Computed values

Ag2SiS3 in Cmc21 was studied in DD-r2SCANH with spin-orbit coupling, where its theoretical bandgap equals 2.81 eV.
Within HSE06, Ca2BiI in R-3m is found to have a theoretical bandgap of 1.58 eV.